DFT results

r²SCAN gives titanium diffusion along the Σ11 (113)[11̄0] symmetric tilt grain boundary in face-centered cubic aluminum (remark: this method missed its lab check) a segregation energy referenced to the solute's lowest-energy site in bulk Al (negative values favor segregation) of -0.09 eV.